Simulation summary

AlCl3 adsorbate on OCH3-modified α-cristobalite SiO2(101) (OCH3: 4.9 nm⁻²), molecular adsorption, coverage 0.61 nm⁻² by RPA+rSE@PBEsol//r2SCAN+rVV10 (remark: not checked against measurements; counts from the monomer, though the vapour can be largely dimers; at best metastable, as a reacted form is lower in r2SCAN+rVV10) => adsorbate binding energy Eb (more negative = stronger binding) -1.63 eV
Ni_ad on free-standing ML GaS by r2SCAN+rVV10 => favoured charge state q for EF in the middle of the gap 0.00 e
NH2/NH-terminated β-Si3N4(0001) (6.0 NH2 nm⁻², 6.0 NH nm⁻²), band of the antisymmetric N-H stretch of weakly hydrogen-bonded NH2 bonded to Hf and Si (one mode per cell) at the reacting site after the step N-H* + Hf(OMe)4 → N-Hf(OMe)3* + MeOH, simulation cell of 1.5 nm² by PBEsol (remark: the product may have lower forms) => ⟨d⟩ of the stretching bonds 1.022 Å
Si(100)-(2×1):H,NH2 (one of each per dimer, NH2 at the same end of every dimer in a row), gain peak (mostly the bend of NH bonded to two Si) in the infrared difference spectrum (after less before, reacting groups only, field normal to the surface, 20 cm-1 line width) of the step N-H* + SiMe3(NMe2) → N-SiMe3* + HNMe2, simulation cell of 1.2 nm² by r2SCAN+rVV10 (remark: not checked against measurements; this method's intensities are noisy on Si and Ge, and weak ones by twofold or more; the product may have lower forms) => integrated absorption intensity A gained per cell, as for one IR line of equal height 41 km/mol